First-principles data

## gaseous ZrMeCl, name: chloro(methyl)zirconium
ωB97X-D3(BJ) results
remark: a ground state's spin is unsure
zirconium–carbon distance: 2.204 Å
zirconium–chlorine distance: 2.358 Å
angle C-Zr-Cl: 126 °

## [PtCl₃(OH)₃]²⁻(aq) + Cl⁻(aq) + H⁺(aq) ⇌ [PtCl₄(OH)₂]²⁻(aq) + H₂O
ωB97M-V/SMD//B3LYP-D4 with no outer waters and a literature proton hydration energy results
remark: not checked against measurements, and ωB97M-V/SMD's mean absolute error on binding constants is 8.1 log units
log_10 K (25 °C): 12.4
standard Gibbs energy of reaction (Δ$_{r}$G°) at 25 °C: -70.5 kJ/mol